According to r2SCAN meta-GGA, SrCuMnAs2 [I-4m2] has a V/N of 20.6 A^3/atom.
At the r2SCAN meta-GGA level, Cd₄S₂SeTe [P3m1] shows a V/N of 28.6 A^3/atom.
According to PET-OMat-S (machine-learned potential), In2Sc3Al3N8 [Pm] has a V/N of 13.3 A^3/atom.
According to vdW-DF-cx, Mg2CdZn3O6 [Cm] has a V/N of 12.8 A^3/atom.
According to PET-OMAD-S (machine-learned potential), GaAl2Sb3 [P3m1] has a V/N of 28.9 A^3/atom.
According to DFT-LDA, TiF₂Br₂ [Cmmm] (-1% biaxial strain in the (010) plane) has a V/N of 22.4 A^3/atom.
At the DFT (PBEsol) level, TaNb₃O₈ [Cmmm] shows a V/N of 11.7 A^3/atom.
According to DFT-LDA, TaSi₃Ge₄ [P4̄3m] has a V/N of 22.0 A^3/atom.
According to GFN1-xTB (tight binding), NbTi3O8 [P63mc] has a V/N of 10.2 A^3/atom.
According to DFT-LDA, AlB₃As₄ [Imm2] has a V/N of 19.0 A^3/atom.
According to r2SCAN meta-GGA, MnAl (manganese aluminum) [Pm3̄m] (remark: doubtful) has a V/N of 13.9 A^3/atom.
According to MACE-MPA-0 (machine-learned potential), Ru₄Pt₂NiAl₇ [P4mm] has a V/N of 13.6 A^3/atom.